Q: What does DFT (PBEsol) give for Si at the Ge position in chalcopyrite CdGeAs$_2$ in I-42d, No. 122 (substitution level 1/8)?
A: The substitution energy is -0.2 eV.